Computed values

Crystal; Symmetry; System; lab value; Functional; Result
rhombohedral Sc2S3; R-3c; -; "Sc2S3 (Fddd): cohesive energy = 5.71 eV per atom (heats of formation); Sc2S3 (orthorhombic, Fddd): density = 2.91 g/cm³ (298 K)"; r2SCAN+rVV10; "crystallographic density Dx 2.94 g/cm^3; cohesive energy per atom 5.71 eV per atom"
monoclinic Cu3VO5; P2/m; -; -; r2SCAN+U; "crystallographic density Dx 5.70 g/cm^3; decomposition energy ΔEd (compound minus competing phases) 23 meV atom⁻¹; total DOS at the Fermi energy 0.02 per eV per atom"
rhombohedral MnWO4(SeO3); R-3m; -; -; r2SCAN+U+rVV10; "crystallographic density Dx 5.54 g/cm^3; decomposition energy ΔEd (compound minus competing phases) 84 meV atom⁻¹"
tetragonal ZnTi2GeS6; I4_1/amd; -; -; r2SCAN; "crystallographic density Dx 3.57 g/cm^3; decomposition energy ΔEd (compound minus competing phases) 47 meV atom⁻¹; cohesive energy per atom 4.35 eV per atom"
monoclinic MoCoP4; P2_1; NSP calculation; -; r2SCAN+rVV10; "crystallographic density Dx 5.56 g/cm^3; cohesive energy per atom 4.71 eV per atom; total DOS at the Fermi energy 0.163 per eV per atom"
triclinic LiTcO4; P-1; -; -; r2SCAN; "crystallographic density Dx 3.30 g/cm^3; decomposition energy ΔEd (compound minus competing phases) -169 meV atom⁻¹; cohesive energy per atom 4.99 eV per atom"
CrNbRuSe6; P-1; -; -; r2SCAN+rVV10; "crystallographic density Dx 6.23 g/cm^3; decomposition energy ΔEd (compound minus competing phases) 51 meV atom⁻¹; cohesive energy per atom 4.42 eV per atom; total DOS at the Fermi energy 0.35 per eV per atom"
GeVO3; R-3; -; -; r2SCAN+U; "crystallographic density Dx 5.62 g/cm^3; decomposition energy ΔEd (compound minus competing phases) 81 meV atom⁻¹"
monoclinic ScSb3S6; C2/m; -; -; r2SCAN+rVV10; "crystallographic density Dx 4.19 g/cm^3; decomposition energy ΔEd (compound minus competing phases) 80 meV atom⁻¹; cohesive energy per atom 3.82 eV per atom"
TaRh2; Pnma; -; -; r2SCAN; "crystallographic density Dx 14.17 g/cm^3; cohesive energy per atom 6.90 eV per atom; total DOS at the Fermi energy 0.424 per eV per atom"
Li3CoRh2O6; C2/m; -; -; r2SCAN+U; crystallographic density Dx 5.91 g/cm^3
NiCr2GeO6; R3; -; -; r2SCAN; "crystallographic density Dx 5.77 g/cm^3; decomposition energy ΔEd (compound minus competing phases) 30 meV atom⁻¹; cohesive energy per atom 5.24 eV per atom"
trigonal Li2VO2; P-3m1; -; -; r2SCAN+U; "crystallographic density Dx 3.68 g/cm^3; decomposition energy ΔEd (compound minus competing phases) 67 meV atom⁻¹"
orthorhombic K2CoO3; Cmce; -; -; r2SCAN; "crystallographic density Dx 3.03 g/cm^3; decomposition energy ΔEd (compound minus competing phases) -26 meV atom⁻¹; cohesive energy per atom 3.99 eV per atom"
orthorhombic HfTe2Se3; Cmcm; -; -; r2SCAN+rVV10; "crystallographic density Dx 6.33 g/cm^3; decomposition energy ΔEd (compound minus competing phases) 61 meV atom⁻¹; cohesive energy per atom 4.02 eV per atom; total DOS at the Fermi energy 0.07 per eV per atom"
Hf3N; P21/m; -; -; r2SCAN; "crystallographic density Dx 13.17 g/cm^3; cohesive energy per atom 6.98 eV per atom; total DOS at the Fermi energy 0.431 per eV per atom"
orthorhombic Rb2CrS2; Immm; -; -; r2SCAN+rVV10; "crystallographic density Dx 3.55 g/cm^3; decomposition energy ΔEd (compound minus competing phases) -15 meV atom⁻¹; cohesive energy per atom 3.48 eV per atom"
monoclinic YW4B; P2_1/c; -; -; r2SCAN; "crystallographic density Dx 13.98 g/cm^3; decomposition energy ΔEd (compound minus competing phases) 32 meV atom⁻¹; cohesive energy per atom 7.17 eV per atom; total DOS at the Fermi energy 0.39 per eV per atom"
monoclinic InRuO3; C2/c; -; -; r2SCAN; "crystallographic density Dx 7.29 g/cm^3; decomposition energy ΔEd (compound minus competing phases) 180 meV atom⁻¹; cohesive energy per atom 4.73 eV per atom"
orthorhombic VMoO5; Pmn2_1; -; -; r2SCAN+rVV10; "crystallographic density Dx 4.20 g/cm^3; decomposition energy ΔEd (compound minus competing phases) 34 meV atom⁻¹; cohesive energy per atom 5.91 eV per atom"
monoclinic CaAl2TaS6; P2/m; -; -; r2SCAN+rVV10; "crystallographic density Dx 3.72 g/cm^3; decomposition energy ΔEd (compound minus competing phases) 89 meV atom⁻¹; cohesive energy per atom 5.08 eV per atom"
monoclinic Li4Cu5O10; C2/m; -; -; r2SCAN; "crystallographic density Dx 4.59 g/cm^3; cohesive energy per atom 3.93 eV per atom"
orthorhombic Ca2BiO4; Pbam; -; -; r2SCAN; "crystallographic density Dx 5.86 g/cm^3; decomposition energy ΔEd (compound minus competing phases) 42 meV atom⁻¹; cohesive energy per atom 4.87 eV per atom; total DOS at the Fermi energy 0.31 per eV per atom"
SrGa2GeN4; P3121; -; -; r2SCAN; "crystallographic density Dx 5.79 g/cm^3; decomposition energy ΔEd (compound minus competing phases) 79 meV atom⁻¹; cohesive energy per atom 4.43 eV per atom"